DFT results

## ThCoH4 (P2_1/m)
DFT-r2SCAN results
volume: 9.3 Å³/atom

## TiSnO3Te (R-3)
DFT-r2SCAN results
volume: 21.7 Å³/atom